We ran DFT-LDA on ZnIn3PTeSe3 in P1, no. 1 and found that its effective mass of electrons is 0.08 m_0.
We ran DFT (PBEsol) on Li2MgTiSe4 in I-4, no. 82 and found that its effective mass of electrons is 1.83 m_0.
When RbGeAs in P3m1, no. 156 is calculated with SCAN+rVV10 (remark: doubtful: the gap is so narrow that the bands may be inverted), the effective mass of electrons is 0.24 m_0.
When ordered Sn0.2Si0.8C in R3m, no. 160 is calculated with r2SCAN meta-GGA, the effective mass of electrons is 0.30 m_0.
We ran DFT (PBEsol) on BaSn2S3 in C2/c (remark: doubtful) and found that its effective mass of electrons is 0.66 m_0.
When Ga4BSb5 in I-4, no. 82 is calculated with HISS (remark: doubtful), the effective mass of electrons is 0.26 m_0.
When Li6AsP in P-3m1 (2 + 2 superlattice) is calculated with DFT (PBEsol), the effective mass of electrons is 0.28 m_0.
When K2Li2ZrSe4 in C2/m, no. 12 is calculated with DFT (PBEsol) (remark: doubtful), the effective mass of electrons is 0.41 m_0.
When BAl2P2As in I-4m2, no. 119 is calculated with DFT (PBEsol), the effective mass of electrons is 0.31 m_0.
We ran HSE06 hybrid DFT on MgLi2SnSe4 in I-4, no. 82 and found that its effective mass of electrons is 0.32 m_0.
When Ba2ZnNAs in P21/m, no. 11 is calculated with DFT (PBEsol) (remark: doubtful), the effective mass of electrons is 0.63 m_0.
When BeInAlTe2Se2 in C2, no. 5 is calculated with r2SCAN meta-GGA, the effective mass of electrons is 0.21 m_0.
We ran r2SCAN+D3(BJ) on ThOHI in R-3m, no. 166 (remark: doubtful: two programs disagree under rVV10) and found that its effective mass of electrons is 1.92 m_0.
We ran DFT (PBEsol) on Pb2GeSeTe2 in Imm2 and found that its effective mass of electrons is 0.12 m_0.
We ran DFT (PBEsol) on ordered BaAgBiSe2.5S0.5 in Pm, no. 6 and found that its effective mass of electrons is 0.29 m_0.
We ran DFT (PBEsol) on ordered Mg0.5Hg0.25Zn0.25S in P-4m2, no. 115 and found that its effective mass of electrons is 0.19 m_0.
When BeZnS2 in Pmn21, no. 31 is calculated with OFR2, the effective mass of electrons is 0.40 m_0.
We ran HISS on CuAgHgI4 in I-4 and found that its effective mass of electrons is 0.32 m_0.
We ran DFT (PBEsol) on PbZn3Te4 in R3m and found that its effective mass of electrons is 0.46 m_0.
When SrBiBO4 in C2/m, no. 12 is calculated with r2SCAN+D3(BJ)-ATM (remark: doubtful), the effective mass of electrons is 0.79 m_0.
When LaSc2LuO6 in P3m1, no. 156 is calculated with r2SCAN meta-GGA, the effective mass of electrons is 1.15 m_0.
When Al2CTe in I-42d is calculated with r2SCAN meta-GGA, the effective mass of electrons is 0.29 m_0.
When Na3LiCl4 in Imm2 is calculated with OFR2 (remark: doubtful: the cell isn't fully relaxed), the effective mass of electrons is 0.48 m_0.
We ran PBEsol+D3(BJ) on Na5H4F in R-3m, no. 166 and found that its effective mass of electrons is 0.50 m_0.